Computed values

Compound	Case	Theory	Remark	d_NN(Ti–O) at q = +3 [angstrom]	d_NN(Ti–O) at q = +2 [angstrom]	d_NN(Ti–O) at q = 0 [angstrom]
bromellite (BeO)	interstitial Ti (Ti_i)	DD-RSH-CAM	the guest may have taken a host atom's site	1.79	1.90	1.97